Simulation summary

[GAM] Zr₄W (space group I4/m): formation enthalpy = 0.2 eV/atom
[rVV10] VZrSnSe₆ (space group R3): formation enthalpy = -0.7 eV/atom
[rVV10] Ba2ScAsS3O3 (space group Fmm2) (remark: doubtful: it includes the strain energy of another functional's geometry): formation enthalpy = -1.9 eV/atom
[MACE-MPA-0 (machine-learned potential)] Sc₂Y (space group P6/mmm): formation enthalpy = 0.1 eV/atom
[HSE06] InAl₂AsBi₂ (space group P3m1): formation enthalpy = -0.1 eV/atom
[GGA-PBEsol] AgNiIn₃ (space group P3m1): formation enthalpy = -0.1 eV/atom
[LDA] ZnGeS₃ (space group R3̄) (remark: doubtful: it relaxed to a cell whose proportions differ from the given one's by over 8%): formation enthalpy = -0.5 eV/atom
[r²SCAN] Ti3GaB (space group Cmcm): formation enthalpy = -0.5 eV/atom
[LDA] Sr₄PbS₅ (space group I4/mmm): formation enthalpy = -2.0 eV/atom
[LDA] CsGaSe₂ (space group C2/c): formation enthalpy = -1.0 eV/atom
[PET-OMat-S (machine-learned potential)] YZn₃Ni₂ (space group Cmmm): formation enthalpy = -0.4 eV/atom
[LDA] Ba₂SrMg₂As₄ (space group C2/m) (remark: doubtful: it includes the strain energy of another functional's geometry): formation enthalpy = -1.0 eV/atom